Simulation summary

HfNiPdAl in P63mc was studied in DFT-r2SCAN, where its average volume per atom equals 15.6 A^3/atom.
Sr<sub>2</sub>Ni<sub>3</sub>IrSb<sub>4</sub> in No. 115 was studied in DFT-r2SCAN, where its average volume per atom equals 21.0 A^3/atom.
Nb<sub>2</sub>MnRh<sub>9</sub> in No. 123 was studied in DFT-r2SCAN, where its average volume per atom equals 14.2 A^3/atom.
Within r²SCAN+U, In<sub>2</sub>CrF<sub>8</sub> in No. 12 is found to have an average volume per atom of 13.3 A^3/atom.
Within r²SCAN+rVV10, Sr6P3F in Cmc21 is found to have an average volume per atom of 31.2 A^3/atom.
KTlPdBr<sub>6</sub> in No. 5 was studied in r²SCAN+rVV10, where its average volume per atom equals 32.6 A^3/atom.
Within r²SCAN+rVV10, Cs<sub>3</sub>NaAg<sub>2</sub>As<sub>2</sub> in No. 6 is found to have an average volume per atom of 33.6 A^3/atom.
CrPd<sub>4</sub>Cu<sub>3</sub> in No. 123 was studied in DFT-r2SCAN, where its average volume per atom equals 13.6 A^3/atom.
Within DFT-r2SCAN, Ru2CrSi in P4/mmm is found to have an average volume per atom of 12.8 A^3/atom.
TbTmS<sub>4</sub> in No. 8 was studied in DFT-r2SCAN, where its average volume per atom equals 22.5 A^3/atom.
Ti<sub>2</sub>Pt<sub>2</sub>In in No. 136 was studied in DFT-r2SCAN, where its average volume per atom equals 17.1 A^3/atom.
Sn<sub>2</sub>SeS in No. 166 was studied in r²SCAN+rVV10, where its average volume per atom equals 25.5 A^3/atom.
Cs3SmSb2O6 in P-3m1 was studied in DFT-r2SCAN, where its average volume per atom equals 22.8 A^3/atom.
CaLa<sub>2</sub>Rh<sub>4</sub>Ga<sub>3</sub> in No. 115 was studied in DFT-r2SCAN, where its average volume per atom equals 20.0 A^3/atom.
Pb(SeH)Br in No. 12 was studied in r²SCAN+rVV10, where its average volume per atom equals 25.4 A^3/atom.
RbSnI<sub>2</sub>Br in No. 11 was studied in r²SCAN+rVV10, where its average volume per atom equals 42.6 A^3/atom.
Within r²SCAN+rVV10, In<sub>6</sub>SnTe<sub>10</sub> in No. 5 is found to have an average volume per atom of 36.0 A^3/atom.
Within r²SCAN+rVV10, YScTe<sub>2</sub> in No. 44 is found to have an average volume per atom of 27.3 A^3/atom.
Tl<sub>3</sub>UNp<sub>2</sub>S<sub>6</sub> in No. 12 was studied in r²SCAN+rVV10, where its average volume per atom equals 27.1 A^3/atom.
ErPdGa in No. 62 was studied in DFT-r2SCAN, where its average volume per atom equals 19.0 A^3/atom.
La<sub>2</sub>CuZnAl<sub>6</sub> in No. 99 was studied in DFT-r2SCAN, where its average volume per atom equals 19.9 A^3/atom.
Within r²SCAN+U, Ba<sub>2</sub>Tb<sub>2</sub>Cu<sub>2</sub>Ti<sub>2</sub>O<sub>11</sub> in No. 123 is found to have an average volume per atom of 12.4 A^3/atom.
Within DFT-r2SCAN, the cerium manganese silicide CeMn₂Si₂ in #139 is found to have an average volume per atom of 17.8 A^3/atom.
Within DFT-r2SCAN, CsLiCeO<sub>3</sub> in No. 63 is found to have an average volume per atom of 17.6 A^3/atom.